Compound  Space group  System  Functional  Remark  Result  measured
RbNa2AgO2  I4/mmm  on the lattice of CsNa2AgO2  MACE-MPA-0 (machine-learned potential)  -  Hill shear modulus 7.04 GPa; Hill-averaged Young's modulus 19.31 GPa; elastic stiffness coefficient c11 41.32 GPa; elastic stiffness coefficient c12 16.84 GPa; elastic stiffness coefficient c13 21.63 GPa; elastic stiffness coefficient c33 26.12 GPa  -
Co6BGa2  P-62m  spins alternating (0001) planes  AM05  doubtful: it includes the strain energy of another functional's geometry  energy relative to the ferromagnetically initialized state 57.53 meV per Co atom  -
hafnium zirconium nickel silicide (HfZrNi₄Si₄)  #65  -  LDA  -  density of states within about 0.2 eV of the Fermi energy 0.580 states/eV per atom  -
C₄H₆O₂S₂  #2  -  rVV10  -  computed band-gap energy 2.23 eV  -
CrNb2CN2  P-3m1  -  MACE-MPA-0 (machine-learned potential)  -  lowest optical-branch frequency at the BZ center (negative for an imaginary mode) 90.46 cm^-1  -
magnesium zinc indium selenide (MgZnIn₄Se₈)  #160  -  PET-OMat-S (machine-learned potential)  -  volume 26.5 Å3/atom  -
chalcopyrite cadmium tin diarsenide  -  -  MACE-MPA-0 (machine-learned potential)  -  formation energy from the elements -0.13 eV atom⁻¹  formation enthalpy = -60.7 kJ/mol
platinum palladium silicide (Pt₂Pd₃Si₄)  #156  under 2.5 GPa  r²SCAN  -  density of states within about 0.2 eV of the Fermi energy 0.368 states/eV per atom  -
CrRhPd₆ intermetallic  #123  -  MS-PBEl  doubtful  density of states within about 0.4 eV of the Fermi energy 1.325 states/eV per atom; maximum local spin moment 3.171 μ_B  -
lead tin selenide (Pb₇SnSe₈)  #225  biaxially strained by -1% in the (001) plane  PBEsol  -  volume 27.6 Å3/atom  -
calcium magnesium germanide (Ca₃MgGe₆)  #6  -  vdW-DF-cx  -  computed band-gap energy 0.00 eV  -
TiFe3In2  P4/mmm  -  PET-OMat-S (machine-learned potential)  -  elastic stiffness coefficient c44 68.45 GPa; Hill-averaged Poisson ratio 0.247; longitudinal acoustic velocity (polycrystalline average) 4.099 km/s; v_t (polycrystal) 2.377 km/s; Debye temperature from elastic constants 317.9 K  -
hexagonal SrNiO3  P63/mmc  -3% uniaxial strain along [1-100]  r²SCAN+rVV10  -  ΔE vs. the undeformed cell 6.205 meV/atom; applied uniaxial stress (σ > 0 for tension) -5.739 GPa  -
calcium bismuth oxide (Ca₇Bi₃O₂)  #139  biaxially strained by +0.8% in the (001) plane  PBEsol  -  volume 24.6 Å3/atom  -
Ba2AgB2S6  C2/m  -  r²SCAN  -  mean distance between the S site and its first-shell neighbors 1.816 angstrom  -
KCsI₂O₆  #6  biaxially strained by -0.75% in the (001) plane  DD-RSH-CAM  -  computed smallest valence-to-conduction band gap at the same k-point 5.640 eV  -
MnAu₁₄Sn intermetallic  #123  -  PBEsol  -  lowest optical-branch frequency at the BZ center (negative for an imaginary mode) 41.42 cm^-1  -
scandium oxide (Sc₃O)  #182  biaxially strained by +0.5% in the (0001) plane  PBEsol  -  density of states within about 0.2 eV of the Fermi energy 1.408 states/eV per atom; ΔE vs. the undeformed cell 0.347 meV/atom; average in-plane normal stress (+ tensile, − compressive) 0.949 GPa  -
Sr₂Ba₂NaB₃N₆  #69  constrained to the NaSr₂Pb₂B₃N₆ lattice  AM05  -  m_e* 0.38 mₑ  -
sederholmite (nickel monoselenide)  -  -  SOGGA  -  density of states within about 0.2 eV of the Fermi energy 0.587 states/eV per atom; average band velocity magnitude at E_F 4.329 10⁵ m/s; Hill shear modulus 33.51 GPa; Hill-averaged Young's modulus 93.33 GPa; elastic stiffness coefficient c11 198.7 GPa; elastic stiffness coefficient c12 135.8 GPa  -
ordered MoSe₀.₂₅Te₁.₇₅  #156  biaxially strained by -3.6% in the (0001) plane, cell otherwise fixed  r²SCAN+rVV10  -  mean nearest-neighbour (NN) spacing 2.669 angstrom; shortest Te–X distance (X in the first shell) 2.694 angstrom; largest Te–ligand distance in the first coordination shell 2.703 angstrom  -
copper aluminum gallium telluride (Cu₂AlGaTe₄)  #7  -  PET-OMat-S (machine-learned potential)  -  formation energy from the elements -0.31 eV atom⁻¹  -
ZnSiO₃ (zinc metasilicate)  #161  -  vdW-DF  doubtful: the cell may not be fully relaxed  lowest optical-branch frequency at the BZ center (negative for an imaginary mode) -72.58 cm^-1  -
NbW₂Re₄ intermetallic  #107  -  PET-OMat-S (machine-learned potential)  -  bulk modulus B_0 288 GPa  -
ZrBi₃AuNa₂S₈  #12  -  r²SCAN  -  m_e* 0.25 mₑ  -
Fe6PtPd  Fm-3m  +1% uniaxial strain along [001]  WC  -  volume 12.5 Å3/atom  -
AuLi₂ intermetallic  #71  -  HSE06  doubtful: it includes the strain energy of another functional's geometry  formation energy from the elements -0.44 eV atom⁻¹  -
lutetium scandium silicide (LuScSi)  #139  -  r²SCAN  -  volume 21.8 Å3/atom  -
RuPt intermetallic  #123  +2.25% shear deformation between [001] and [100]  vdW-DF-C09  -  lowest optical-branch frequency at the BZ center (negative for an imaginary mode) 154.0 cm^-1  -
TaW₆Co intermetallic  #123  constrained to the TaW₆Mo lattice  r²SCAN  -  mean nearest-neighbour (NN) spacing 2.746 angstrom; avg. NN distance at the Co site (8 neighbors) 2.739 angstrom  -
cadmium hafnium nitride (CdHfN₂)  #141  constrained to the MgHfN₂ lattice  PBEsol  -  computed band-gap energy 0.48 eV  -
potassium magnesium bismuth bromide (KMgBiBr₆)  #149  under 3 GPa  HSE06+BSE  -  binding energy of the first direct exciton 0.582 eV; photon energy of the first optically allowed exciton resonance 3.686 eV; RI at 589 nm (incl. excitons) 2.252  -